DFT results

LDA predicts that a nanosheet of Hf2SnSSe5 in Cm (number of layers: 2) (remark: doubtful: the gap is so narrow that the bands may be crossed or inverted) has a calculated band gap of 0.13 eV.

r2SCAN+D3(BJ) gives a nanosheet of ZrSnSSe3 in Pmn21 (number of layers: 2) (remark: doubtful: the gap is so narrow that the bands may be crossed or inverted) a calculated band gap of 0.07 eV.

PBEsol+D3(BJ) predicts that Sr4MgIn3 in R-3m has a calculated band gap of 0.00 eV.

HISS gives a (001)-oriented film of LaPdIn2 (~11 Å thick) a calculated band gap of 0.00 eV.

r2SCAN gives the (11-20) surface of Sc2N in R-3m (9.6 Å film) a calculated band gap of 0.00 eV.

HSE06 gives MgZnPb6S8 in P-1 a calculated band gap of 1.18 eV.

HSE06 gives SrAgAl2Si in Imm2 a calculated band gap of 0.00 eV.

MS-B86bl predicts that Sb4As2TeS3 in Cm has a calculated band gap of 0.24 eV.

GW (G0W0 from r2SCAN) gives the (010) facet of beta-SrHN (thickness t = 3.9 Å) a calculated band gap of 3.11 eV.

HSE03 predicts that the (001) facet of Sc2CrC2 in C2/m (thickness t = 5.5 Å) has a calculated band gap of 0.00 eV.

HSE06 predicts that the (110) surface of W5RuPt4 in P4/mmm (7.7 Å film) has a calculated band gap of 0.00 eV.

BEEF-vdW predicts that the (100) facet of NbNi4 in Imma (thickness t = 7.6 Å) has a calculated band gap of 0.00 eV.

HSE06 predicts that K2AgAuSeS in Cm has a calculated band gap of 1.24 eV.

PBEsol gives a (0001)-oriented film of Ag3Sn (thickness ≈ 7 Å, Bi substituted for the outermost Sn) a calculated band gap of 0.00 eV.

HSE06 gives the (100) surface of Pt2Pd8Bi in C2/m (6.9 Å film) a calculated band gap of 0.00 eV.

HSE06 gives RhPdGa in I4mm a calculated band gap of 0.00 eV.

HSE06 predicts that Ti2V3W in R-3m has a calculated band gap of 0.00 eV.

PBEsol gives the (100) facet of MnCo5Ga2 in I4/mmm (thickness t = 4.0 Å) a calculated band gap of 0.00 eV.

rev-vdW-DF2 predicts that Ti2Rh3Cu in P-3m1 has a calculated band gap of 0.00 eV.

LDA gives CaMg2Hg3O6 in C2/m a calculated band gap of 2.03 eV.

HSE06 gives the (001) facet of InGaAl2O6 in C2/c (thickness t = 5.2 Å) a calculated band gap of 3.04 eV.

PBEsol predicts that BaCa2Mg2In2 in R-3m has a calculated band gap of 0.00 eV.

LDA gives the (0001) facet of hcp Ba in P63/mmc (thickness t = 7.1 Å) a calculated band gap of 0.00 eV. Experimentally, bulk Ba (bcc, Im-3m) has a band gap of 0 eV (a metal, no gap).

r2SCAN gives the (100) facet of Na2CdGeO4 in I-4 (thickness t = 10.3 Å) a calculated band gap of 2.29 eV.

HSE06 gives the (100) surface of TaCo4Ga3 in I4/mmm (8.2 Å film) a calculated band gap of 0.00 eV.

GW (G0W0 from r2SCAN) predicts that KSrBi in P4/nmm has a calculated band gap of 1.58 eV.

HSE06 gives KIrTeSe in C2/m a calculated band gap of 1.74 eV.

SCAN+rVV10 gives the (11-20) facet of Mg3Pd in P63/mmc (thickness t = 9.2 Å) a calculated band gap of 0.00 eV.

r2SCAN+rVV10 predicts that MnAg3Se4 in I-42m has a calculated band gap of 0.00 eV.

HSE06 gives BaTeS3 in Pnma a calculated band gap of 2.77 eV.

HSE06 gives the (100) facet of TaNb2Ru5 in Pbam (thickness t = 13.5 Å) a calculated band gap of 0.00 eV.

HSE06 predicts that Cu2GeSeS2 in Cc has a calculated band gap of 0.99 eV.